First-principles data

r2SCAN+rVV10 predicts that orthorhombic Rb<sub>2</sub>NiMnSe<sub>4</sub> [#70] has an abs(C<sub>Q</sub>) for Ni of 7.08 MHz, a maximum nickel nuclear quadrupole resonance (NQR) frequency of 3.60 MHz, an EFG tensor eigenvalue V<sub>zz</sub> for Mn of -1.07 ×10²¹ V/m², an EFG asymmetry parameter η at the Mn site of 0.02, an abs(C<sub>Q</sub>) for Mn of 8.57 MHz and a maximum manganese nuclear quadrupole resonance (NQR) frequency of 2.57 MHz. r2SCAN+rVV10 predicts that rhombohedral Ba<sub>3</sub>CaY<sub>3</sub>Te<sub>8</sub> [#166] has an abs(C<sub>Q</sub>) for Ca of 0.188 MHz, a maximum calcium nuclear quadrupole resonance (NQR) frequency of 0.040 MHz, an EFG tensor eigenvalue V<sub>zz</sub> for Y of 2.49 ×10²¹ V/m² and an EFG asymmetry parameter η at the Y site of 0.28. r2SCAN+rVV10 predicts that monoclinic CuSbTe [#12] has an abs(C<sub>Q</sub>) for Sb of 255 MHz, a maximum antimony nuclear quadrupole resonance (NQR) frequency of 67.7 MHz, an EFG tensor eigenvalue V<sub>zz</sub> for Te of 39.8 ×10²¹ V/m² and an EFG asymmetry parameter η at the Te site of 0.33. r2SCAN+rVV10 predicts that RbScGa2Cl6 [R3] has an abs(C<sub>Q</sub>) for Sc of 0.675 MHz and a maximum scandium nuclear quadrupole resonance (NQR) frequency of 0.145 MHz. r²SCAN gives HfTi5In2 [I4/mmm] an abs(C<sub>Q</sub>) for In of 152 MHz and a maximum indium nuclear quadrupole resonance (NQR) frequency of 25.4 MHz. r²SCAN gives tetragonal Ba<sub>2</sub>HfNbN<sub>4</sub> [#99] an abs(C<sub>Q</sub>) for Nb of 80.2 MHz and a maximum niobium nuclear quadrupole resonance (NQR) frequency of 13.4 MHz. r²SCAN predicts that monoclinic HfPd<sub>8</sub>Ga<sub>2</sub> [#12] has an abs(C<sub>Q</sub>) for Ga of 18.3 MHz and a maximum gallium nuclear quadrupole resonance (NQR) frequency of 9.86 MHz. r²SCAN gives TiNbMnRh [P4mm] an abs(C<sub>Q</sub>) for Nb of 10.8 MHz, a maximum niobium nuclear quadrupole resonance (NQR) frequency of 1.80 MHz, an EFG tensor eigenvalue V<sub>zz</sub> for Mn of 0.22 ×10²¹ V/m², an EFG asymmetry parameter η at the Mn site of 0.00, an abs(C<sub>Q</sub>) for Mn of 1.76 MHz and a maximum manganese nuclear quadrupole resonance (NQR) frequency of 0.529 MHz. r²SCAN predicts that hexagonal ThZn<sub>2</sub> [#191] has an abs(C<sub>Q</sub>) for Zn of 14.5 MHz and a maximum zinc nuclear quadrupole resonance (NQR) frequency of 4.35 MHz. r²SCAN predicts that hexagonal SrPd<sub>3</sub>In<sub>2</sub> [#191] has an abs(C<sub>Q</sub>) for Pd of 90.5 MHz, a maximum palladium nuclear quadrupole resonance (NQR) frequency of 26.5 MHz, an EFG tensor eigenvalue V<sub>zz</sub> for In of -13.0 ×10²¹ V/m², an EFG asymmetry parameter η at the In site of 0.00, an abs(C<sub>Q</sub>) for In of 243 MHz and a maximum indium nuclear quadrupole resonance (NQR) frequency of 40.5 MHz. r²SCAN predicts that trigonal Rb<sub>3</sub>ScNb<sub>2</sub>O<sub>8</sub> [#164] has an abs(C<sub>Q</sub>) for Nb of 19.5 MHz and a maximum niobium nuclear quadrupole resonance (NQR) frequency of 3.25 MHz. r2SCAN+U+rVV10 gives triclinic BaMnSn<sub>2</sub>Br<sub>8</sub> [#2] an abs(C<sub>Q</sub>) for Mn of 14.7 MHz, a maximum manganese nuclear quadrupole resonance (NQR) frequency of 3.93 MHz, an EFG tensor eigenvalue V<sub>zz</sub> for Sn of -13.6 ×10²¹ V/m² and an EFG asymmetry parameter η at the Sn site of 0.25. r²SCAN gives TaNbMo2 [P4/mmm] an abs(C<sub>Q</sub>) for Nb of 4.52 MHz, a maximum niobium nuclear quadrupole resonance (NQR) frequency of 0.753 MHz, an EFG tensor eigenvalue V<sub>zz</sub> for Mo of 1.42 ×10²¹ V/m², an EFG asymmetry parameter η at the Mo site of 0.95, an abs(C<sub>Q</sub>) for Mo of 0.758 MHz and a maximum molybdenum nuclear quadrupole resonance (NQR) frequency of 0.202 MHz. r²SCAN gives tetragonal K<sub>2</sub>ScSi<sub>4</sub>O<sub>10</sub>F [#87] an abs(C<sub>Q</sub>) for Sc of 15.0 MHz, a maximum scandium nuclear quadrupole resonance (NQR) frequency of 3.21 MHz, an EFG tensor eigenvalue V<sub>zz</sub> for Si of -3.35 ×10²¹ V/m² and an EFG asymmetry parameter η at the Si site of 0.17. r2SCAN+rVV10 predicts that CsCe2CuTe4 [Cmcm] has an abs(C<sub>Q</sub>) for Cu of 10.6 MHz and a maximum copper nuclear quadrupole resonance (NQR) frequency of 5.74 MHz. r²SCAN gives hexagonal BaAuZn [#194] an abs(C<sub>Q</sub>) for Zn of 24.1 MHz and a maximum zinc nuclear quadrupole resonance (NQR) frequency of 7.24 MHz. r2SCAN+rVV10 predicts that monoclinic magnesium bromide chloride [#11] has an abs(C<sub>Q</sub>) for Br of 18.7 MHz, a maximum bromine nuclear quadrupole resonance (NQR) frequency of 10.7 MHz, an EFG tensor eigenvalue V<sub>zz</sub> for Cl of -2.58 ×10²¹ V/m², an EFG asymmetry parameter η at the Cl site of 0.44, an abs(C<sub>Q</sub>) for Cl of 5.10 MHz and a maximum chlorine nuclear quadrupole resonance (NQR) frequency of 2.63 MHz. r2SCAN+rVV10 predicts that tetragonal BaAg<sub>2</sub>BiS<sub>4</sub> [#121] has an abs(C<sub>Q</sub>) for S of 18.9 MHz and a maximum sulfur nuclear quadrupole resonance (NQR) frequency of 9.62 MHz. r²SCAN predicts that tetragonal Ni<sub>2</sub>Pd [#139] has an abs(C<sub>Q</sub>) for Pd of 22.6 MHz and a maximum palladium nuclear quadrupole resonance (NQR) frequency of 6.78 MHz. r²SCAN gives orthorhombic Sc<sub>2</sub>AlSn<sub>2</sub> [#71] an abs(C<sub>Q</sub>) for Al of 7.86 MHz, a maximum aluminum nuclear quadrupole resonance (NQR) frequency of 2.23 MHz, an EFG tensor eigenvalue V<sub>zz</sub> for Sn of 15.3 ×10²¹ V/m² and an EFG asymmetry parameter η at the Sn site of 0.89. r²SCAN gives SrHfZn4 [P6/mmm] an abs(C<sub>Q</sub>) for Hf of 151 MHz, a maximum hafnium nuclear quadrupole resonance (NQR) frequency of 32.4 MHz, an EFG tensor eigenvalue V<sub>zz</sub> for Zn of 6.10 ×10²¹ V/m², an EFG asymmetry parameter η at the Zn site of 0.00, an abs(C<sub>Q</sub>) for Zn of 18.0 MHz and a maximum zinc nuclear quadrupole resonance (NQR) frequency of 5.40 MHz. r²SCAN gives tetragonal CsRb(N<sub>3</sub>)<sub>2</sub> [#97] an abs(C<sub>Q</sub>) for Rb of 0.547 MHz and a maximum rubidium nuclear quadrupole resonance (NQR) frequency of 0.273 MHz. r²SCAN predicts that tetragonal Ca<sub>2</sub>LaMg [#99] has an abs(C<sub>Q</sub>) for Mg of 1.62 MHz and a maximum magnesium nuclear quadrupole resonance (NQR) frequency of 0.487 MHz. r²SCAN predicts that tetragonal ScIn(PO<sub>4</sub>)<sub>2</sub> [#119] has an abs(C<sub>Q</sub>) for In of 16.1 MHz and a maximum indium nuclear quadrupole resonance (NQR) frequency of 2.68 MHz. r2SCAN+U gives orthorhombic MnTiO<sub>4</sub> [#66] an abs(C<sub>Q</sub>) for Ti of 26.9 MHz and a maximum titanium nuclear quadrupole resonance (NQR) frequency of 5.51 MHz. r²SCAN predicts that rhombohedral Zr<sub>2</sub>VMn<sub>3</sub> [#166] has an abs(C<sub>Q</sub>) for V of 2.96 MHz, a maximum vanadium nuclear quadrupole resonance (NQR) frequency of 0.634 MHz, an EFG tensor eigenvalue V<sub>zz</sub> for Mn of -2.72 ×10²¹ V/m², an EFG asymmetry parameter η at the Mn site of 0.51, an abs(C<sub>Q</sub>) for Mn of 21.7 MHz and a maximum manganese nuclear quadrupole resonance (NQR) frequency of 6.23 MHz. r²SCAN gives monoclinic Mo<sub>2</sub>CrPd<sub>8</sub> [#12] an abs(C<sub>Q</sub>) for Cr of 3.77 MHz and a maximum chromium nuclear quadrupole resonance (NQR) frequency of 2.16 MHz. r2SCAN+rVV10 predicts that CuIn2AsSe2 [I-4m2] has an abs(C<sub>Q</sub>) for In of 69.9 MHz, a maximum indium nuclear quadrupole resonance (NQR) frequency of 11.0 MHz, an EFG tensor eigenvalue V<sub>zz</sub> for As of 2.27 ×10²¹ V/m², an EFG asymmetry parameter η at the As site of 0.00, an abs(C<sub>Q</sub>) for As of 17.0 MHz and a maximum arsenic nuclear quadrupole resonance (NQR) frequency of 8.52 MHz. r²SCAN gives Sc2HfCo [Cmcm] an abs(C<sub>Q</sub>) for Hf of 1192 MHz, a maximum hafnium nuclear quadrupole resonance (NQR) frequency of 248 MHz, an EFG tensor eigenvalue V<sub>zz</sub> for Co of 8.11 ×10²¹ V/m², an EFG asymmetry parameter η at the Co site of 0.92, an abs(C<sub>Q</sub>) for Co of 82.4 MHz and a maximum cobalt nuclear quadrupole resonance (NQR) frequency of 16.0 MHz. r²SCAN predicts that orthorhombic RbMgInO<sub>3</sub> [#63] has an abs(C<sub>Q</sub>) for Mg of 1.29 MHz, a maximum magnesium nuclear quadrupole resonance (NQR) frequency of 0.370 MHz, an EFG tensor eigenvalue V<sub>zz</sub> for In of -5.19 ×10²¹ V/m², an EFG asymmetry parameter η at the In site of 0.03, an abs(C<sub>Q</sub>) for In of 96.8 MHz and a maximum indium nuclear quadrupole resonance (NQR) frequency of 16.1 MHz. r²SCAN gives rhombohedral Ta<sub>2</sub>Nb<sub>5</sub>Ni<sub>6</sub> [#166] an abs(C<sub>Q</sub>) for Ni of 3.64 MHz and a maximum nickel nuclear quadrupole resonance (NQR) frequency of 1.89 MHz. r²SCAN gives rhombohedral CuMnTeS [#160] an abs(C<sub>Q</sub>) for S of 2.08 MHz and a maximum sulfur nuclear quadrupole resonance (NQR) frequency of 1.05 MHz.